formula & space group & case & method & volume per atom [Å³ per atom] \\
\hline
GaAl$_{2}$P$_{3}$ & Cmc2$_{1}$, orthorhombic & Cmc21 order with 56% unlike pairs & GFN1-xTB (tight binding) & 21.8 \\